Within r2SCAN+rVV10, MoCl5 adsorbed on a full inhibitor layer of benzotriazole (bound by benzotriazole + NH2* → C6H4N3* + NH3; 3.4 per nm²), less one molecule per cell, on a-Si₃N₄ surface bearing 4.3 NH₂ groups and 4.3 NH groups per nm² (simulation cell cross-section 1.16 nm²) (remark: one patch of a glass that a learned potential made; the slab has a lower form) is found to have a shortest adsorbate–surface Cl–H distance (Cl of the adsorbate, H of the surface) of 2.39 angstrom, a shortest adsorbate–surface Mo–N distance (Mo of the adsorbate, N of the surface) of 2.32 angstrom, a height of the precursor's Mo relative to the undisturbed layer's topmost non-H atom of -2.9 angstrom and a net Bader charge on the adsorbed molecule of -0.24 e.

Within r2SCAN+rVV10, the coincidence interface of W(110) with Al-terminated α-Al2O3(0001) (coincidence-site match of 11:4 surface cells, θ = 7.1°, Al₂O₃ strain 3%, -3.4%) (remark: the same calculation in r2SCAN missed its lab check; an idealized interface; the partner is strained, as a thick film wouldn't be) is found to have a work of adhesion (W_adh) of 1.91 J/m^2 and a separation energy of the interface, with interfacial atoms staying on their original sides of 2.81 J/m^2.

Within rev-vdW-DF2, inward diffusion of O at the Rh(110) surface (1.6 O atoms/nm², from its most stable site on the surface to that up to 2.15 Å deep) is found to have an overall barrier height excluding zero-point energy of 3.69 eV, a ZPE-corrected barrier minus uncorrected barrier of -0.01 eV and a rate prefactor ν at 300 °C of 4.1e+12 s⁻¹.

Within r2SCAN, interstitial H next to interstitial H in monoclinic ZrO2 (P21/c) (charge 0, C1 symmetry, atom: one of the defect's two H, with 1 H and 1 Zr as neighbours) is found to have a H–H–Zr bond angle of 75 °.

Within rev-vdW-DF2, the reaction NH3* → NH2* + H* on Si-terminated C49-TiSi2(021) (axes a < c < b) (remark: not checked against measurements) is found to have a reaction energy E_rxn, non-interacting separate adsorbates of -1.04 eV.

Within ωB97M-V, the gas-phase reaction AlBr3 + H2S → AlBr2(SH) + HBr is found to have an imaginary frequency of the transition state (absolute value) of 380 cm^-1, a d(S-H) of the breaking bond in the transition state of 1.920 angstrom, a d(Al-Br) of the breaking bond in the transition state of 2.580 angstrom, a RTS(Br-H) for bond formation of 1.559 angstrom and a RTS(Al-S) for bond formation of 2.265 angstrom.

The model's 59 O atoms bonded to two Si in the amorphous SiO2 in a stack of SiO2 on the polar faces of 4H-SiC (model 2) was studied in PBEsol on HSE06 geometries (remark: atoms' shifts narrowly missed their lab check; one small model of the interface), where its ⟨ΔEB⟩ of O 1s (initial state, zero at the mean line inside the amorphous SiO₂) equals -0.01 eV, its minimum initial-state O 1s core-level shift relative to the mean line inside the amorphous SiO₂ equals -0.48 eV and its highest initial-state contribution to the oxygen 1s binding-energy shift relative to the mean line inside the a-SiO₂ equals 0.29 eV.

Within transition-state theory on r2SCAN+rVV10, the reaction Ge-H* + SiMe3(NMe2) → Ge-SiMe3* + HNMe2 (SiMe3(NMe2) = (dimethylamino)trimethylsilane) on dimerized Ge(100)-(2×1) surface saturated with one H atom per dimer atom (surface cell area 1.28 nm², p = 10 Pa) (remark: this method missed its lab check on sticking probabilities) is found to have a kB T² d ln k/dT for the reaction from the adsorbed state at 250 °C of 0.99 eV, a log10(A / s⁻¹) for the reaction from the adsorbed state at 250 °C of 11.0, a lg(k/s⁻¹) for the reaction starting from the adsorbed state, 250 °C of 1.4, a decadic logarithm of the reverse reaction rate constant, k in s⁻¹, at 250 °C of 2.2 and a base-10 logarithm of the reactive sticking coefficient, 250 °C of -11.9.

A Cl atom (bonded to Hf, and to Co of the surface; one of 2 alike) of intact adsorbed HfCl4 on clean Co(0001) surface (coverage 1.19 × 10¹⁴ cm⁻²) was studied in r2SCAN ΔSCF on r2SCAN+rVV10 geometries (remark: not checked against measurements), where its Cl 2p3/2 binding energy shift relative to Cl bonded to Hf in gas-phase HfCl₄ (work function of the adsorbate-free surface added) equals -2.56 eV, its Cl 2p3/2 initial-state shift vs. Hf-bound Cl in HfCl₄(g), adsorbate-free surface work function added equals -0.06 eV and its core-hole screening part of the Cl 2p3/2 CLS relative to Cl bonded to Hf in an isolated HfCl₄ molecule, with the pre-adsorption surface work function added to the binding energy equals -2.50 eV.

Within HSE06-D3(BJ)//r2SCAN+rVV10, the reaction As (adatom) + Si (top layer) → As (top layer) + Si (adatom) (an adatom's exchange into the top layer) on clean Si0.5Ge0.5(001)-2×1, strained to the lattice of Si (−2.0%) (2.36 nm² cell) (remark: not checked against measurements; one random arrangement of the alloy) is found to have an activation barrier of 0.98 eV and a ΔE‡_rev of 0.66 eV.

The reaction Al* + F* + SiCl4(g) → AlCl* + SiFCl3(g) at the added Al atom (originally bonded to 5 F) on α-AlF₃(011̄2) with one extra AlF₃ formula unit (1.92 nm^2 surface supercell) was studied in ωB97M-V//r2SCAN+rVV10 (remark: not checked against measurements), where its reaction energy of the ligand's uptake equals -0.24 eV.

Within r2SCAN with spin–orbit coupling + Boltzmann transport with a constant relaxation time, cubic MgCuSn (F4̄3m, No. 216) (relaxed using the r2SCAN functional) (remark: the same calculation in r2SCAN missed its lab check on Hall coefficients for a constant mean free path) is found to have a low-field Hall coefficient R0 at T = 295 K of 1.73 ×10⁻¹⁰ m³/C.

Within r2SCAN, a magnesium-on-hafnium substitution (Mg_Hf) in monoclinic HfO₂ (overall spin moment 1 μB when the defect charge is +1, 0 μB when it is 0) (remark: the same atoms are lower as another defect; such barriers missed their lab check, and real ones can be far lower) is found to have a classical thermal barrier for electron capture from the 1D configuration-coordinate model, starting charge state +1 of 1.94 eV.

Within r2SCAN on r2SCAN+rVV10 geometries, the reaction Si-C + HBr → Si-Br + H-C of one molecule with one Si-C bond in hydrogenated amorphous silicon carbon nitride (SiCN:H) with 39 at.% H (model composition Si₃₆N₂₂C₂₈H₅₄) (at one 1.89 Å bond picked for a low transition state, with the attacked Si bonded to 1 H, 2 N and 1 C, and the leaving C to 1 H and 3 Si at angles of 99°, 112° and 124° to the bond) (remark: barely checked against measurements; the glass is a bond-switching model; probably about 0.2 eV too low, to judge by coupled cluster on molecules; the highest of 2 saddles) is found to have a TS energy (relative to the isolated molecule and bare glass) of 0.82 eV and a ΔE‡ relative to the molecule's lowest minimum beside the bond of 1.04 eV.

the product complex of the gas-phase ligand exchange HfF4 + AlH3 → HfHF3 + AlH2F (singlet) was studied in ωB97X-D3(BJ), where its Al–F distance (bond formed in the reaction) equals 1.81 angstrom and its Al-F MBO (bond formed on reaction) equals 0.60.

A neutral Y atom on Ga's site in clean (101̄0)-oriented GaN surface (periodic surface cell, 1.32 nm²) was studied in ωB97M-V//r2SCAN+rVV10 (remark: r2SCAN+rVV10 missed its lab check), where its segregation energy from the 6th layer to the outermost layer, negative when segregation is favoured equals -1.60 eV, its segregation energy from the 6th to the 2nd atomic layer, negative if favorable equals -0.26 eV, its segregation energy from the sixth atomic layer to the third atomic layer, negative if favourable equals -0.31 eV and its segregation energy to the 4th atomic layer from the 6th (negative = energetically favored) equals -0.04 eV.